Crystal; Space group; Functional; Remark; Electron mass by G0W0, in the heaviest direction [mₑ]
hexagonal perovskite Ba5Ta4O15; -; G0W0@r²SCAN; or more; 50
BaLa4Ti4O15; P3c1; G0W0@r²SCAN; or more; 50